First-principles data

Crystal  Theory  Si-Br distance in the transition state (breaking bond) [Å]  Magnitude of the transition state's imaginary frequency (rigid slab) [cm-1]  Net Bader charge on the adsorbate in the transition state [e]  Zero-point correction to the forward barrier [eV]
the reaction SiBr2N(CH3)2* → SiBrN(CH3)2* + Br* on Si-terminated C49-TiSi2(021) (axes a < c < b)  rev-vdW-DF2  2.44  26  -0.66  -0.01